First-principles data

| formula | space group | case | theory | static dielectric constant |
|---|---|---|---|---|
| PbSb2O6-type SrSb2O6 | P-31m | +1.5% biaxial strain in the (0001) plane | DFT-PBE | 9.8 |